Calculated properties

Crystal; Space group; Theory; Remark; Result
In(SO4)(OH); C2/c; r2SCAN meta-GGA; -; non-SOC r2SCAN band gap 4.19 eV
V2Mo; I4/mmm; r2SCAN meta-GGA; -; "Drude plasma frequency 6.87 eV; rms Fermi velocity ⟨v_F²⟩^(1/2) 4.49 ×10⁵ m/s; ρ0 × λ 5.27 ×10⁻¹⁶ Ω m²; minimum plasma frequency 6.18 eV; max. plasma freq. 7.19 eV; best-axis ρλ 4.80 ×10⁻¹⁶ Ω m²"
MgSnGe2O6; C2/c; r2SCAN meta-GGA; -; effective mass of electrons 1.00 m₀
Fr2BiCuCl6; Fm-3m; r2SCAN+rVV10 shifted to the HSE06 gap; -; "long-wavelength index of refraction 2.13; optical permittivity ε_opt 4.55; optical constant n at 589 nm 2.30; direct absorption edge (α = 1 μm⁻¹) 3.15 eV; calculated absorption onset relative to the band gap 1.05 eV; direct absorption edge (α = 10 μm⁻¹) 3.20 eV"
Ca2Cu3Zn4Al; P-4m2; r2SCAN meta-GGA; -; "imaginary part of the interband dielectric function at 3 eV 4.1; imaginary part of the interband dielectric function at 5 eV 4.7"
PrRuSi2; P21/m; r2SCAN meta-GGA; -; "elastic stiffness constant C44 70.3 GPa; elastic stiffness constant C55 67.0 GPa; elastic stiffness constant C66 80.8 GPa; elastic stiffness constant C15 -13.8 GPa; elastic stiffness constant C25 21.8 GPa; elastic stiffness constant C35 -19.0 GPa"
LiBaMoN3; Cmcm; r2SCAN shifted to the HSE06 gap; -; "long-wavelength index of refraction 2.82; optical permittivity ε_opt 7.98; optical constant n at 589 nm 3.21; birefringence in the long-wavelength limit 0.391; optical birefringence at 589 nm 0.520; direct absorption edge (α = 1 μm⁻¹) 1.69 eV"
Ca7Bi3O2; Cmmm; r2SCAN+rVV10; -; "oxygen electric field gradient (Vzz) 1.41 ×10²¹ V/m²; ηQ(O) 0.94; O quadrupolar coupling constant CQ (absolute value) 0.875 MHz; highest-frequency O NQR line 0.234 MHz"
CsLiPaSe3; Cmcm; r2SCAN+rVV10 shifted to the HSE06 gap; -; "long-wavelength index of refraction 2.16; optical permittivity ε_opt 4.68; optical constant n at 589 nm 2.26; birefringence in the long-wavelength limit 0.156; optical birefringence at 589 nm 0.192; direct absorption edge (α = 1 μm⁻¹) 2.65 eV"
LaFe2SnO6; P1; r2SCAN+U; -; "K/μ 2.53; vl 5.95 km/s; shear wave velocity 3.03 km/s; average speed of sound 3.39 km/s; Debye temperature 437 K; κL,min 1.2 W m-1 K-1"
Ga27As26N; F-43m; r2SCAN meta-GGA; -; nitrogen electric field gradient (Vzz) 0.00 ×10²¹ V/m²
C22H28N2NiO10; P-1; r2SCAN+rVV10; -; E_f -0.43 eV atom⁻¹
LaY3Pt2; Pmc21; r2SCAN meta-GGA; -; "lanthanum electric field gradient (Vzz) 5.51 ×10²¹ V/m²; ηQ(La) 0.69; La quadrupolar coupling constant CQ (absolute value) 27.5 MHz; highest-frequency La NQR line 5.59 MHz"
Pd4Pt3Zn2; C2/m; r2SCAN meta-GGA; -; "mean Bader charge on palladium atoms -0.04 e; mean Bader charge on platinum atoms -0.38 e; mean Bader charge on zinc atoms 0.66 e"
HfCoGe2; P4/nmm; r2SCAN meta-GGA; -; "shear modulus 76.3 GPa; Young's modulus 191 GPa; Poisson ratio 0.25; mass per unit volume 10.1 g/cm³; hydrostatic bulk modulus 130 GPa; elastic anisotropy index Aᵁ 0.49"
Co2As2O7 (cobalt pyroarsenate); Cm; r2SCAN+U; -; "mean Bader charge on cobalt atoms 1.48 e; mean Bader charge on arsenic atoms 2.88 e; mean Bader charge on oxygen atoms -1.25 e"
AgCrHfS4; P2/m; r2SCAN meta-GGA; -; occupied S 3p band centre relative to the VBM -3.10 eV
BiRhTe; P213; r2SCAN meta-GGA; -; "Rh–Te nearest-neighbor distance 2.68 Å; Bi–Rh nearest-neighbor distance 2.75 Å"
Ba2FeInO5; Cmc21; r2SCAN+U; -; E_f -2.33 eV atom⁻¹
CaScAl2; P4/mmm; r2SCAN meta-GGA; metallic, and in good metals electrons carry most of the heat; "K/μ 1.66; vl 6.14 km/s; shear wave velocity 3.54 km/s; average speed of sound 3.94 km/s; Debye temperature 418 K; κL,min 0.94 W m-1 K-1"
TiVFe2; Fm-3m; r2SCAN with spin–orbit coupling; -; "titanium orbital moment m_orb for S ∥ a -0.019 Bohr magnetons; vanadium orbital moment m_orb for S ∥ a -0.028 Bohr magnetons; iron orbital moment m_orb for S ∥ a 0.037 Bohr magnetons"
ScAlSn; Cmcm; r2SCAN meta-GGA; -; "mean Bader charge on scandium atoms 1.43 e; mean Bader charge on aluminum atoms 0.22 e; mean Bader charge on tin atoms -1.66 e"
MgAg5Sb; P4/mmm; r2SCAN meta-GGA; -; "Sb quadrupolar coupling constant CQ (absolute value) 101 MHz; highest-frequency Sb NQR line 30.3 MHz"
Fe4Al3; I4/mmm; r2SCAN meta-GGA; -; bulk modulus 142 GPa
Co3IrSb12; R-3; r2SCAN shifted to the HSE06 gap; -; "ordinary index no at 589 nm (E ⊥ c) 5.72; index of refraction along c at a wavelength of 589 nm 5.87"
CsMgMn2I8; R-3; r2SCAN+U+rVV10; -; "Drude plasma frequency 0.94 eV; rms Fermi velocity ⟨v_F²⟩^(1/2) 1.42 ×10⁵ m/s; ρ0 × λ 86.7 ×10⁻¹⁶ Ω m²; spin polarisation of the current 100 %"
Cs2O (cesium monoxide); P-3m1; r2SCAN with spin–orbit coupling; -; "VB spin splitting 0.00 meV; linear spin-splitting coefficient for holes 0.00 eV Å; conduction band spin-splitting energy 0.00 meV; SOC-induced spin-splitting parameter α (conduction band) 0.00 eV Å"
Ca2MnHfO6; P21/c; r2SCAN+U; -; "hole effective mass along a* 5.8 m₀; hole effective mass along [001] 7.1 m₀; b-axis hole mass mh,b 7.4 m₀"
BaAgAuTe2; Cmme; r2SCAN+rVV10; -; "a-axis hole mass mh,a 0.24 m₀; b-axis hole mass mh,b 0.26 m₀; hole effective mass along [001] 1.4 m₀"
MgRh2Ga3; Cmmm; r2SCAN meta-GGA; -; "absorption cross section per unit volume of a small sphere in water from 400 to 700 nm 29 μm²/μm³; absorption cross section per unit volume of a small sphere in water from 700 to 1350 nm 7.7 μm²/μm³"
Sm2Cu(SO4)2(TeO3)2; P-1; r2SCAN meta-GGA; -; E_f -1.98 eV atom⁻¹
Y3PtSn2; Pnma; r2SCAN meta-GGA; -; volume 26.4 A^3/atom